According to r²SCAN, a disordered solid solution of Zr2Se0.5S0.5 (Pnnm, no. 58) has a mixing energy of 8.3 meV atom⁻¹, an alloy interaction parameter of 0.099 eV per shared site, a crystallographic density D_x of 6.77 g/cm³ and a relative volume of mixing ΔV_mix/V_Vegard of 0.1 %.
According to HSE, the (110) surface plane of orthorhombic chromous oxide (CrO) (Cccm, no. 66) (outermost layer half a plane of Cr, subsurface CrO2, from the bulk band edges) has an ionization potential of 4.7 eV.
According to r2SCAN with HSE06 band edges, the point defect Te(i) in γ-tellurium(IV) oxide has a full width at half maximum of the emission band at room temperature for electron capture at charge +1 of 0.59 eV.
According to DD-RSH-CAM, the point defect Si(i) in indium monophosphide (InP) (remark: further charges may be stable) has a trap level E_t − E_v (0/2+) of 1.41 eV and a trap depth E_c − E_t (0/2+) of 0.05 eV.